DFT results

## ScPdIn in P-62m
DFT (r2SCAN) results
states at the Fermi level: 0.71 per eV per atom

## C₈H₁₂ClCu in P1̄
r²SCAN+rVV10 results
mean Bader charge (Cu): 0.67 e
mean Bader charge (C): -0.03 e
mean Bader charge (H): 0.02 e
mean Bader charge (Cl): -0.63 e

## Ca₂Pd₂In in Cmmm
DFT (r2SCAN) results
plasma frequency: 5.28 eV
rms Fermi velocity: 7.74 ×10⁵ m/s
resistivity times mean free path: 14.3 ×10⁻¹⁶ Ω m²
lowest plasma frequency: 4.73 eV
highest plasma frequency: 6.14 eV
resistivity times mean free path along best axis: 10.5 ×10⁻¹⁶ Ω m²

## Y₃Bi₂Te in P3̄m1
r²SCAN+rVV10 results
theoretical band gap with spin-orbit coupling: 0.00 eV

## Ag₂NiScF₇ in Imm2
r²SCAN+U results
mean spins with what they induce (Ni): 2 μB

## La₃As₂O₇Br in P4₂/mnm
r²SCAN shifted to the HSE06 gap results
refractive index at long wavelengths: 1.94
electronic permittivity: 3.74
refractive index at 589 nm: 1.98
birefringence at long wavelengths: 0.000
birefringence at 589 nm: 0.001
Abbe number: 33

## Sc₃SbTe₂ in Immm
r²SCAN+rVV10 results
unscreened plasma energy of free electrons: 4.25 eV
least unscreened plasma energy over polarisations: 3.78 eV
lowest plasmon: 16.41 eV
sunlight absorbed by an opaque piece: 59 %
daylight through a 10 nm film: 51 %
width of hyperbolic range: 0.00 eV

## Ga5Al2 in P4/mbm
DFT (r2SCAN) results
permittivity at 633 nm (ε1): -54
permittivity at 633 nm (ε2): 22

## Cs₂SrCeSe₄ in P2/m
hybrid DFT (HSE06) results
theoretical least direct gap: 1.92 eV
theoretical band gap with spin-orbit coupling: 1.53 eV
theoretical least direct gap with spin-orbit coupling: 1.72 eV

## SrMnInCl₅ in C2/c
r²SCAN+U+rVV10 results
magnetic moment: 0.0 μB/atom

## Ba₂NiSn₃ in Fmmm
DFT (r2SCAN) results
shear modulus: 24.7 GPa
Young's modulus: 62.2 GPa
Poisson ratio: 0.26
density: 5.88 g/cm³
hydrostatic bulk modulus: 41.1 GPa
universal anisotropy index: 0.29

## Bi2Te7Cl8 in P-1
r²SCAN+SOC results
valence spin splitting: 0.00 meV
valence spin splitting coefficient α: 0.00 eV Å
conduction spin splitting: 0.00 meV
conduction spin splitting coefficient α: 0.00 eV Å